Q: What does LDA (VWN) give for CrCo2Ni2 (space group C2/m) (remark: doubtful)?
A: The net magnetic moment is 0.47 μB/atom.

Task: estimate the r2SCAN result for Ba2MgSe2I2 (space group I4/mmm).
Answer: lowest optical phonon at the zone centre (negative if imaginary) 43.03 cm⁻¹, mean electronic relative permittivity 4.541, long-wavelength refractive index (mean over directions) 2.131 and birefringence (extraordinary less ordinary index) -0.020